At the harmonic transition-state theory on RPBE//rev-vdW-DF2 level, *CH2OH → *CHOH + *H on the Ni/Si-terminated NiSi(111) facet (remark: the barrier may be too low, as DFT didn't follow the whole path) shows a log₁₀ of the forward rate constant kf (s⁻¹) at 200 °C of 2.4, a log₁₀ of the forward rate constant kf (s⁻¹) at 300 °C of 4.3, a log₁₀ of the forward rate constant kf (s⁻¹) at 400 °C of 5.7 and a log10 of the reverse reaction rate per site in s⁻¹ at unit coverages and 300 °C of 5.6.
According to rev-vdW-DF2//r2SCAN+rVV10, the reaction N2H4(g) → N2H3* + H* (dissociative adsorption; N2H3 goes to the Ga atom and H to the N atom) at two bonded surface atoms (bare Ga and bare N) on clean GaN(10-10) surface (surface cell area 1.32 nm²) (remark: not checked against measurements) has an adsorption energy of the reactant before it reacts (negative values mean binding) of -2.01 eV and a reaction energy relative to the separated reactants of -2.88 eV.
At the rev-vdW-DF2 on r2SCAN+rVV10 geometries level, Ag/1H-MoSe2 monolayer with one upper-face Se monovacancy (one Ag atom, no substrate) (remark: not checked against measurements) shows a ΔE‡ for downward passage through the sheet, relative to the landing site on the upper face of 4.78 eV and an activation energy for passing through the sheet from below, starting from the landing site of 3.06 eV.
At the HSE06-D3(BJ)//r2SCAN+rVV10 level, the ligand transfer F* + AlCl(CH3)2 → Cl* + AlF(CH3)2, which hands Cl to a top Si atom (originally bonded to 3 O and 1 F) on α-cristobalite SiO2(101) with 4.9 F per nm² (1.63 nm² cell) (remark: not checked against measurements) shows a ΔE_ads before reaction (negative if bound) of -0.60 eV and a net reaction energy including product desorption, relative to the separated reactants of 0.27 eV.
At the one-shot HSE06 on r2SCAN+rVV10 orbitals and geometries level, a free-standing (010) film of 6 cation layers cut from polar orthorhombic (Pmn21) HfO2 (indexed on a 3.4 × 5.1 × 3.8 Å cell, bare) (remark: not checked against measurements; the k-mesh can miss a band edge) shows an electron affinity E_vac − EC (bulk EC, avg. of both faces) of 3.17 eV.
At the ωB97M-V//ωB97X-D3(BJ) level, the gas-phase reaction WF6 + SiH3OSiOSiH3 → W(SiF(OSiH3)2)F5 (second reactant: a molecular model of a twofold Si, which is a silylene; surface modeled: silica) shows a κ_Eckart (highest TS, 100 °C) of 1, a κ_Eckart (highest TS, 200 °C) of 1, a κ_Eckart (highest TS, 300 °C) of 1 and a κ_Eckart (highest TS, 400 °C) of 1.
According to r2SCAN + Boltzmann transport with a constant relaxation time, LuPt2Si2 (I4/mmm, no. 139) (r2SCAN-optimized geometry) (remark: this method missed its lab check on Hall coefficients for a constant mean free path; a component's sign depends on the scattering that is assumed) has an ordinary RH at 295 K (H ∥ a, low-field limit, negative if electron-like) of 1.74 ×10⁻¹⁰ m³/C, a low-field ordinary RH (295 K, H ∥ c) of -0.883 ×10⁻¹⁰ m³/C and a 295 K ordinary Hall coeff. (low field, avg. over directions, − for electrons, + for holes) of 0.866 ×10⁻¹⁰ m³/C.
According to optB86b-vdW on r2SCAN geometries, the W interstitial in TiC (Fm-3m, no. 225) (remark: not checked against measurements; a lower, disordered structure isn't counted; it pushes an atom of Ti off its site) has a solution energy of W relative to bulk W of 8.88 eV.